Calculated properties

We ran r2SCAN+SOC on PdAl5 (I4/mcm, tetragonal) and found that its mean density of states in a window of roughly ±0.4 eV centred on E_F is 0.250 states/eV per atom. When Nb3WV2C6 (Pm, monoclinic) is calculated with HISS, the mean density of states in a window of roughly ±0.4 eV centred on E_F is 0.324 states/eV per atom. When the Y6C2NTe3(010) surface (C2/m, monoclinic) (5.6 Å thick) is calculated with PBEsol, the work function is 3.4 eV. When the point defect Mn_Ge in ZrGeO4 (I4_1/a, tetragonal) (with 12.5% manganese) is calculated with HSE06, the lattice parameter a is 4.865 angstrom, the cell parameter along the c axis is 10.53 angstrom, the doped-site bond distance d_avg, averaged over the 4 nearest neighbours is 1.802 angstrom and the lattice volume change on a per-atom basis is -0.084 %. When Cu4NiSi2S7 (P1) is calculated with PBEsol+DMFT, the largest screened d-shell local moment in the paramagnetic phase is 0.685 Bohr magnetons and the largest instantaneous d-shell magnetic moment is 1.062 Bohr magnetons. We ran PBEsol on Cd substituting for Ta in TaB (Cmcm) (1 in 14) and found that its ΔE_sub is 4.6 eV. We ran MACE-MPA-0 (machine-learned potential) on Zr2Ni4GaSb (P-3m1, trigonal) and found that its G_Hill is 72.11 GPa, its Hill Young's modulus E_H is 187.4 GPa, its single-crystal elastic constant C11 is 257.2 GPa, its single-crystal elastic constant C12 is 126.1 GPa, its single-crystal elastic constant C13 is 95.84 GPa and its single-crystal elastic constant C33 is 254.9 GPa. When YCo3Ga2 (P6/mmm, hexagonal) is calculated with HSE06, the mean density of states in a window of roughly ±0.4 eV centred on E_F is 0.348 states/eV per atom, the spin polarization P close to the Fermi level is -13.85 % and the largest single-site spin moment (m_max) is 1.987 Bohr magnetons.